First-principles data

We ran rev-vdW-DF2 on the reaction AlH2(N(CH3)3)* → AlH(N(CH3)3)* + H* on Al-terminated θ-CuAl2(001) (remark: this method missed its lab check; the surface itself rearranges) and found that its barrier height from the adsorbed reactant to the transition state is 0.53 eV.

We ran optB88-vdW//rev-vdW-DF2 on the TaN(10-11) surface reaction CH3C(CH)CH* → CH3C(C)CH* + H* (ε phase, N-terminated slab) (remark: the same calculation in rev-vdW-DF2 missed its lab check; the barrier may be far too high, as the path may not begin at the reactant's lowest pose) and found that its barrier height from the adsorbed reactant to the transition state is 1.01 eV.

When SiClN(CH3)2 dissociation into N(CH3)2 and SiCl on the Si-terminated (011) surface of IrSi (lattice axes b < a < c) is calculated with r2SCAN+rVV10//rev-vdW-DF2 (remark: the same calculation in rev-vdW-DF2 missed its lab check), the barrier height from the adsorbed reactant to the transition state is 0.81 eV.

When the conversion of one adsorbed C2H2 to 2 adsorbed CH species on the rhodium (111) surface precovered by CHC at an areal density of 3.0 per nm² (1.01 nm² of surface per periodic cell) is calculated with rev-vdW-DF2 (remark: this method missed its lab check on clean surfaces' barriers), the barrier height from the adsorbed reactant to the transition state is 0.88 eV and the activation energy of the reverse reaction from the separately adsorbed products is 1.19 eV.

We ran RPBE//rev-vdW-DF2 on the surface reaction CNH2_ads → NH2_ads + C_ads at the Co/Si-terminated (100) surface of CoSi and found that its barrier height from the adsorbed reactant to the transition state is 1.62 eV.

We ran RPBE//rev-vdW-DF2 on the Cl-elimination step cyclo[CH(SiCl)CHCHCHCH]* → cyclo[CH(Si)CHCHCHCH]* + Cl* on a CoSi2(110) slab with Co/Si termination and found that its barrier height from the adsorbed reactant to the transition state is 0.30 eV.

We ran rev-vdW-DF2 on *CH3C(O)O → *CH3CO + *O over Ir(111) (remark: this method missed its lab check) and found that its barrier height from the adsorbed reactant to the transition state is 1.36 eV.

When *AlHCl → *AlH + *Cl on Al3Ti(110) (Al-terminated) is calculated with RPBE//rev-vdW-DF2, the barrier height from the adsorbed reactant to the transition state is 0.39 eV.

When the reaction Mo(HCl)(NH)Cl3* → Mo(NH)Cl3* + HCl* on Mo/N-terminated β-Mo2N(001) is calculated with rev-vdW-DF2 (remark: this method missed its lab check; only an estimate, as no saddle converged), the barrier height from the adsorbed reactant to the transition state is 0.39 eV.

When *SiCl3 → *SiCl2 + *Cl over Cu(111) is calculated with RPBE//rev-vdW-DF2, the barrier height from the adsorbed reactant to the transition state is 0.37 eV.

When the surface reaction CHC_ads → CH_ads + C_ads at the Al/Co-terminated (110) surface of CoAl is calculated with optB88-vdW//rev-vdW-DF2 (remark: the same calculation in rev-vdW-DF2 missed its lab check), the barrier height from the adsorbed reactant to the transition state is 1.55 eV.

When CH3CHCH* dissociation to CH3CCH* + H* on Si-terminated PtSi(011) (cell axes ordered b < a < c) is calculated with r2SCAN+rVV10//rev-vdW-DF2 (remark: the same calculation in rev-vdW-DF2 missed its lab check), the barrier height from the adsorbed reactant to the transition state is 1.48 eV.